Computed values

Q: What does MACE-MPA-0 (machine-learned potential) give for trigonal Cd4S2SeTe (No. 156)?
A: The formation energy is -0.6 eV atom⁻¹.

Task: estimate the PET-MAD-S 1.6 (machine-learned potential) result for hexagonal Zr2N2S (No. 194).
Answer: formation energy -2.0 eV atom⁻¹

Task: estimate the DFT-r2SCAN result for cubic Li2LaAl (No. 225).
Answer: formation energy -0.2 eV atom⁻¹

Task: estimate the DFT-PBEsol result for tetragonal Cr5B2Si (No. 140).
Answer: formation energy -0.4 eV atom⁻¹